DFT results

According to WC, ScBiSe3 (010) (space group P21/m) (3.9 Å film) (remark: doubtful: it includes the strain energy of another functional's geometry) has a surface energy of 0.41 J m-2. According to LAK, CoIn4 (space group Pm-3m) has a volume of 26.4 Å³ per atom. According to HSE12, Ca3Ga2O6 (101) (space group I4/mmm) (3.7 Å film) has a conduction band minimum below the vacuum level of 2.68 eV. At the HISS level, the (11-20) surface of HgZn4Se2Te3 (space group R3m) (4.2 Å film) shows an IP of 6.26 eV. At the PET-OMat-S (machine-learned potential) level, substitutional bromine on the sulfur site (Br_S) in lautite (CuAsS) (1 in 8) shows a substitution energy E_sub of 0.65 eV. According to HSEsol, substitutional antimony on the tantalum site (Sb_Ta) in TaRe3S4Te4 (space group R3m) (1 in 4) has an average DOS within approximately ±0.4 eV of the Fermi level of 0.296 states/eV per atom. At the vdW-DF level, LaScRhSi2 (100) (space group I-4m2) (8.3 Å film) shows a workfunction of 2.85 eV. At the DFT (r2SCAN) level, substitutional phosphorus on the sulfur site (P_S) in BaIn2S2Se2 (space group Cccm) (1 in 8) shows a substitution energy E_sub of 2.53 eV. At the PET-OMAD-S (machine-learned potential) level, a selenium substitutional (Se_Te) in tellurium (space group Pm-3m) (1 in 64) shows a substitution energy E_sub of 0.07 eV. According to DFT-PBEsol, Sb substituting for Sn in fluorite-type PtSn2 (space group Fm-3m) (1 in 16) has an average DOS within approximately ±0.4 eV of the Fermi level of 0.399 states/eV per atom. At the hybrid DFT (HSE06) level, substitutional palladium on the silicon site (Pd_Si) in Hf3Si2 (space group P4/mbm) (1 in 12) shows an average DOS within approximately ±0.4 eV of the Fermi level of 0.536 states/eV per atom. At the DFT-PBEsol level, a neutral lithium-site vacancy (V_Li) in a sheet of LiZnCl3 (40-atom cell) shows a workfunction of 7.75 eV. According to DFT (r2SCAN), Sc6Ge2PTe3 (010) (space group C2/m) (17.7 Å film) has a theoretical Eg of 0.00 eV. According to DFT (r2SCAN), In2AlN2As (space group Imm2) has an average DOS within approximately ±0.2 eV of the Fermi level of 0.032 states/eV per atom. At the hybrid DFT (HSE06) level, substitutional selenium on the oxygen site (Se_O) (site 3 of 4) in barium tellurate (space group P21/c) (1 in 32) shows a substitution energy E_sub of 3.18 eV. At the hybrid DFT (HSE06) level, substitutional arsenic on the phosphorus site (As_P) in Rh4SiP (space group R-3m) (1 in 4) shows a substitution energy E_sub of 1.02 eV. At the DFT-PBEsol level, the (10-10) surface of HfN (space group P63/mmc) (8.1 Å film) shows an average DOS within approximately ±0.2 eV of the Fermi level of 0.349 states/eV per atom. According to DFT (r2SCAN), Ca2BiF (001) (space group P21/c) (10.3 Å film) has a theoretical Eg of 1.91 eV. According to r²SCAN+rVV10, substitutional copper on the lead site (Cu_Pb) in PbCd3SSe3 (space group Pmm2) (1 in 4) (remark: doubtful: it includes the strain energy of another functional's geometry) has a substitution energy E_sub of 0.48 eV. According to SevenNet-l3i5 (machine-learned potential), Fe2CoPt (100) (space group I-4m2) (7.2 Å film) has a surface energy of 2.35 J m-2. At the SevenNet-0 (machine-learned potential) level, Sc2Ni6Ge (space group C2/m) shows a compression modulus of 146 GPa. According to hybrid DFT (HSE06), IrCo2Pt (11-20) (space group R-3m) (4.0 Å film) (remark: doubtful: it includes the strain energy of another functional's geometry) has a surface energy of 2.14 J m-2. According to hybrid DFT (HSE06), neutral boron at an interstitial site (B_i) in ScHf6N8 (space group Fm-3m) (60-atom cell, from the pure elements) (remark: doubtful: it includes the strain energy of another functional's geometry) has a defect formation energy of 0.96 eV. At the r²SCAN+SOC level, a neutral iridium-site vacancy (V_Ir) (site 3 of 3) in MoIr5Al4 (space group P4/mmm) (40-atom cell) shows an average DOS within approximately ±0.4 eV of the Fermi level of 0.245 states/eV per atom.